Simulation summary

dhcp Al, neutral vacancy (site 1 of 2), relative to the pure elements, supercell of 36 atoms
functional: PET-MAD-S 1.6 (machine-learned potential)
defect formation energy: 0.6 eV

InSbSeTe2 [R3m], neutral Te antisite on the In site, relative to the pure elements, supercell of 35 atoms
functional: SevenNet-0+D3(BJ) (machine-learned potential)
defect formation energy: 0.7 eV

NbSi3C4 [P3m1], neutral C monovacancy (site 2 of 4), relative to the pure elements, supercell of 32 atoms
functional: DFT (r2SCAN)
defect formation energy: 2.3 eV

InGa2AlO6 [Cm], neutral O vacancy (next to 2 Al, 1 Ga and 1 In), 30-atom cell, from the pure elements
functional: DFT-PBE
remark: doubtful: it includes the strain energy of another functional's geometry
defect formation energy: 3.8 eV